Simulation summary

Compound  Symmetry  Case  Theory  Density of states within about 0.4 eV of the Fermi level [states/eV per atom]
SrPd₂GeP  I4mm, #107  platinum on the palladium site, 1 out of 10  rev-vdW-DF2  0.496
hafnium zirconium nitride HfZr₆N₇  I4/mmm, #139  carbon on the nitrogen site (site 1 of 4), 7.14% C doping  TM  0.314